{"compound": "ordered In₀.₈Al₀.₂P₀.₄Sb₀.₆", "space_group": "Imm2, No. 44", "method": "PBEsol", "remark": "doubtful: it relaxed to a cell whose proportions differ from the given one's by over 8%", "calculated band gap [eV]": 0.00}
{"compound": "Ag1 Ca1 La1 Te3", "space_group": "P2₁/m, No. 11", "method": "vdW-DF-cx", "calculated band gap [eV]": 0.61}
{"compound": "Sc3 Y4", "space_group": "I4/mmm, No. 139", "system": "(100) face, 8.5 Å slab", "method": "HSE06", "calculated band gap [eV]": 0.00}
{"compound": "Al2 Co1 Y1", "system": "(001) thin film, roughly 14 Å in thickness, outermost Al sites occupied by Si", "method": "HSE06", "calculated band gap [eV]": 0.00}
{"compound": "Rh1 Ru1 Ti1 Zn1", "space_group": "P4mm, No. 99", "system": "(110) face, 8.6 Å slab", "method": "rev-vdW-DF2", "calculated band gap [eV]": 0.00}
{"compound": "As3 Sb1 Se6", "space_group": "Pmc2₁, No. 26", "method": "SOGGA", "calculated band gap [eV]": 0.39}
{"compound": "nickel diselenide", "space_group": "P3̄m1, No. 164", "system": "2D form, 3L", "method": "HSE06+D3(BJ)", "calculated band gap [eV]": 0.00}
{"compound": "Al1 Ga1 Mg1 S1 Se2 Te1", "space_group": "P1, No. 1", "method": "mBJ", "calculated band gap [eV]": 2.89}